{"compound": "an O vacancy with added NH near the interface of amorphous SiO2 on amorphous InGaZnO4 (model 2)", "system": "6.6 Å into the amorphous InGaZnO4 from interface 1", "method": "HSE06", "remark": "one site in one model; the passivant doesn't stay bonded at the defect; this method missed its lab check", "isotropic N-14 hyperfine coupling constant of the atom with the largest spin density, charge state +1 [MHz]": 28.8}